Calculated properties

r2SCAN meta-GGA predicts that SnC7 (P-43m) has a bulk modulus K of 277 GPa.

DFT (PBEsol) gives Ni3Cu3Al2 (P-4m2) a bulk modulus K of 178 GPa.